Calculated properties

FeCaAs₂ (space group P2₁/m) was studied in DFT-PBEsol, where its maximum local magnetic moment equals 1.22 μB, its magnetic polarization J equals 0.00 T, its magnitude of the spin polarization at the Fermi level equals 0.00 % and its energy change from FM to the most stable non-FM ordering equals -19 meV per magnetic atom. Within DFT (r2SCAN), Sc₄BN₅ (space group Ama2) is found to have a net magnetization of 0.00 μ_B/atom. IrAu₃OF₄ (space group P1) was studied in DFT (r2SCAN), where its ρ equals 11.29 g/cm^3, its energy above the convex hull of competing phases equals 19 meV/atom, its crystal binding energy relative to isolated atoms equals 3.59 eV per atom and its total DOS at the Fermi energy equals 0.27 per eV per atom. Within DFT-PBEsol, the (11-24) surface of MgVMo3N6 (space group P-6c2) is found to have a surface energy per unit area of 2.30 J/m2. Within DFT (r2SCAN), Sr₄O₆S₂ (space group P1) is found to have a volume per atom of 18.1 A^3/atom. CuRhTa (space group Cmcm) was studied in DFT (r2SCAN), where its shear modulus μ equals 82 GPa and its Young's modulus of elasticity equals 218 GPa. Within hybrid DFT (HSE06), V₂BaF₁₂ (space group Fd3̄) is found to have a volume per atom of 36.4 A^3/atom. Within DFT (r2SCAN), BaSrY2S5 (space group Cmcm) is found to have a ρ of 3.91 g/cm^3, an energy above the convex hull of competing phases of 39 meV/atom and a crystal binding energy relative to isolated atoms of 5.43 eV per atom.